Hg2Se3TeZn2 [#160], neutral zinc vacancy (site 2 of 2), supercell size: 32 atoms, reference: pure elements
functional: GGA-PBEsol
remark: doubtful
formation enthalpy: 2.0 eV